Computed values

Ir substituting for Rh in Hf3Rh2Co (space group P4/mmm) (12.5% Ir) was studied in r²SCAN (remark: doubtful), where its net spin moment of the cell equals 5.692 μB.
A sheet of Ge2Si3C5 (space group Imm2) (1 layer) was studied in GGA-PBEsol (remark: doubtful), where its work function equals 4.58 eV.
Within r2SCANh, Na on the Ba site (NaBa) (site 2 of 4) in monoclinic Ba$_5$CrN$_5$ (barium chromium nitride) (space group C2/m) (1 of 20 replaced) (remark: doubtful) is found to have a calculated widest gap near the Fermi level of 0.361 eV.
Within WC, the (10-11) surface plane of rhombohedral Mg$_2$Rh$_3$Ge$_2$ (magnesium rhodium germanide) (space group R-3m) (10.9 Å slab) is found to have a work function of 3.99 eV.
Within GGA-PBEsol, Co2AgAl4 (space group R-3m) is found to have a density of states within about 0.4 eV of the Fermi level of 0.591 states/eV per atom, a spin polarisation near the Fermi level of -19.06 % and a largest spin moment on one atom of 0.572 μB.
Within r²SCAN, Ag substituting for Bi (6-fold site) in BiNbO4 (space group P-1) (1 in 4) is found to have a substitution energy of 4.43 eV.
Within BEEF-vdW, Ir on the Rh site (IrRh) in rhombohedral Mg$_2$RhAl$_3$ intermetallic (space group R-3m) (Ir doping level: 12.5%) is found to have a density of states within about 0.4 eV of the Fermi level of 0.360 states/eV per atom.
Pd6SnSb2 (space group P-62m) was studied in r2SCAN+SOC (remark: doubtful), where its density of states within about 0.4 eV of the Fermi level equals 0.364 states/eV per atom.
TiNiSb (space group F-43m) was studied in vdW-DF-C09 (remark: doubtful: it includes the strain energy of another functional's geometry), where its formation energy equals -0.44 eV/atom.
Within r2SCAN+SOC, the (10-11) surface plane of rhombohedral BaCu$_4$P$_2$ (barium copper phosphide) (space group R-3m) (6.9 Å slab) (remark: doubtful: the cells may differ in a second way, such as a distortion that only some of them made, so their differences needn't come from the stated change) is found to have a density of states within about 0.2 eV of the Fermi level of 0.226 states/eV per atom.
As on the Sn site (AsSn) in kesterite-type CZTSe (1 of 5 replaced) was studied in r2SCAN+D3(BJ) (remark: doubtful: the moment doesn't fit the electron count, so bands are partly filled on this k-mesh), where its net spin moment of the cell equals 0.853 μB and its largest spin moment on one atom equals 0.086 μB.
Within GGA-PBEsol, the (100) surface plane of monoclinic Sm$_3$SbO$_3$ (space group C2/m) (11.9 Å slab) is found to have a surface energy of 0.60 J/m2.